O-doped Mo Σ3(112) grain boundary (interstitial site 2) by LDA (CP2K, unrelaxed, basis: double-ζ polarised, transmission mesh ang: 100) → specific resistance 1.137 fΩ m²
Σ11(113) grain boundary in Cu with a vacancy at the tight site in a 2-fold supercell by LDA (CP2K, unrelaxed, basis: double-ζ polarised) → specific resistance 0.2358 fΩ m²
Ru(10-12) GB by LDA (CP2K, unrelaxed, minimal basis) → specific resistance 0.3685 fΩ m²
a Σ17(410) grain boundary in Cu with S in hole 1 and O for its tight atom by LDA (SIESTA, on a learned potential's structure, single-ζ) → specific resistance 1.499 fΩ m²
Σ3 (111) twin boundary in molybdenum with sulfur replacing the host atom at the crowded site by LDA (SIESTA, on a learned potential's structure, single-ζ) → specific resistance 1.166 fΩ m²
a Σ11(113) grain boundary in Cu with O in hole 1, in a 3-fold cell by r²SCAN (CP2K, on a learned potential's structure, transmission mesh ang: 180) → specific resistance 0.3722 fΩ m²
C-segregated Σ11(113) GB of Cu (2× cell, interstitial position 1) by LDA (CP2K, unrelaxed, minimal basis) → specific resistance 0.499 fΩ m²
a Σ13(510) grain boundary in Mo, second form by r²SCAN (our DFT code, on a learned potential's structure) → specific resistance 0.7263 fΩ m²
a Σ13(510) grain boundary in Cu with S in hole 1 and its roomy atom taken out and its tight atom taken out by r²SCAN (our DFT code, on a learned potential's structure) → specific resistance 0.5138 fΩ m²
a (10-12) grain boundary in Ru with O in hole 1 by r²SCAN (CP2K, on a learned potential's structure, mesh ang: 32, transmission mesh ang: 130) → specific resistance 0.7274 fΩ m²
Σ5(310) GB in W with interstitial B at site 1 by LDA (SIESTA, on a learned potential's structure, single-ζ) → specific resistance 1.937 fΩ m²
a Σ3(112) grain boundary in Mo with C in hole 3 and S for its tight atom, in a 2-fold cell by r²SCAN (our DFT code, on a learned potential's structure, transmission mesh ang: 180) → specific resistance 1.108 fΩ m²
Σ5(310) grain boundary in Co with a vacancy at the tight site by LDA (SIESTA, on a learned potential's structure, single-ζ) → specific resistance 0.6206 fΩ m²
Ru (11-22) GB + 2 C (interstitial, sites 2 and 3) by LDA (SIESTA, on a learned potential's structure, single-ζ) → specific resistance 0.5925 fΩ m²
(20-23) grain boundary in Ru with S in hole 1 and C in hole 3 and S for its roomy atom and its tight atom taken out by LDA (CP2K, unrelaxed, minimal basis) → specific resistance 0.642 fΩ m²
second configuration of the (10-14) grain boundary in ruthenium with sulfur substituted at the open site by LDA (SIESTA, unrelaxed, minimal basis) → specific resistance 0.4753 fΩ m²